With rev-vdW-DF2, we obtain for atomic H adsorbed on Mo(321) precovered with 5.4 Si per nm² (1.11 nm² cell) a shortest H–Mo bond length between adsorbate and surface of 1.94 Å.